{"formula": "orthorhombic Ge1 Mn2 Na2 O5", "sg": "Pnma", "xc": "r2SCAN meta-GGA", "bulk elastic modulus [GPa]": 76}
{"formula": "hexagonal N4 V3 W1", "sg": "P-6m2", "xc": "r2SCAN meta-GGA", "bulk elastic modulus [GPa]": 364}
{"formula": "orthorhombic B1 C1 Mn3", "sg": "Cmcm", "xc": "r2SCAN meta-GGA", "bulk elastic modulus [GPa]": 178}
{"formula": "cubic Al3 In1 P4", "sg": "P-43m", "xc": "r2SCAN meta-GGA", "bulk elastic modulus [GPa]": 84}